Calculated properties

formula; space group; system; functional; result
Ru5Ir7; Cm; 99Ru Mössbauer spectrum; DFT-r2SCAN; average isomer shift relative to Ru metal -0.10 mm/s
Sc4NiRu3; P4/mmm; -; DFT-r2SCAN; magnetization M 0.00 μB per atom
AgIrI4; C2/m; -; r2SCAN+rVV10; "dNN(Ir–I) 2.69 Å; dNN(Ag–I) 2.99 Å"
Gd4Zr3O12; P-1; -; DFT-r2SCAN; calculated min. direct gap 4.43 eV
FrCl3; Pnma; -; r2SCAN+rVV10; "n-type DOS effective mass 13 m0; effective conduction band density of states (300 K) 1.2e+21 cm⁻³; CB1–CB2 separation 0.00 eV; hole eff. mass 2.5 m0; hole density-of-states effective mass 3.4 m0; effective DOS Nv (T = 300 K) 1.5e+20 cm⁻³"
W3Mn; Pm-3n; -; DFT-r2SCAN; "Im ε_inter at ħω = 0.5 eV 142; Im ε_inter at ħω = 0.75 eV 76; Im ε_inter at ħω = 1 eV 53; Im ε_inter at ħω = 1.25 eV 57; Im ε_inter at ħω = 1.5 eV 45; Im ε_inter at ħω = 2 eV 33"
MoZn; I4/mmm; -; DFT-r2SCAN; ΔHf 0.04 eV/atom
NaZnF4; P21/c; -; DFT-r2SCAN; "dNN(Zn–F) 1.84 Å; dNN(Na–F) 2.23 Å"
Y3Fe3Bi; P63/m; -; DFT-r2SCAN; "mean Bader effective charge QB of Y 1.47 e; mean Bader effective charge QB of Fe -0.81 e; mean Bader effective charge QB of Bi -1.97 e"
Ca4AgAu3; Pmm2; -; DFT-r2SCAN; "reflection dip wavelength λ_dip 520 nm; dip reflectance 46 %"
Yb2SI2; R-3m; -; DFT-HSE06; "calculated min. direct gap 1.92 eV; calculated band gap including spin-orbit coupling 1.24 eV; calculated minimum vertical band gap in the presence of SOC 1.34 eV"
Y6Pd2Ag; Immm; -; DFT-r2SCAN; "mean Bader effective charge QB of Y 1.13 e; mean Bader effective charge QB of Pd -2.18 e; mean Bader effective charge QB of Ag -2.41 e"